{"formula": "reactant complex (RC) for the ligand-exchange reaction TiH₃Br + BH₃ → TiH₄ + BH₂Br in the gas phase", "case": "singlet", "xc": "ωB97X-D3(BJ)", "Ti-Br internuclear distance for the bond broken in going from reactants to products [Å]": 2.33, "MBO of the Ti–Br bond that breaks in the reaction": 1.14, "B-H internuclear distance for the bond broken in going from reactants to products [Å]": 1.27, "MBO of the B–H bond that breaks in the reaction": 0.67, "d(Ti–H) for the bond formed by the reaction [Å]": 1.91, "MBO(Ti–H) for the bond formed during the reaction": 0.30}